According to HSE06 on r2SCAN geometries, a Zn atom (bonded to 4 O; 3.76 Å from the defect) at an O vacancy (charge +2; the missing O was bonded to 1 Ga and 2 Zn; nearest metals Zn at 2.3 Å, Zn at 2.6 Å, Ga at 2.9 Å, Zn at 3.1 Å and Zn at 3.1 Å) in amorphous GaZnO_x (Ga/Zn = 1/2) (remark: such values missed their lab check; a learned potential made the glass) has an electric quadrupole interaction constant C_Q(⁶⁷Zn) of -24.7 MHz.